orthorhombic GaLaOS2 in Pca21, orthorhombic, T = 600 K
functional: r2SCAN
median group velocity of heat-carrying phonons along the direction of highest thermal conductivity: 1.9 km/s
median lifetime of phonons carrying heat along the best-conducting direction: 5.9 ps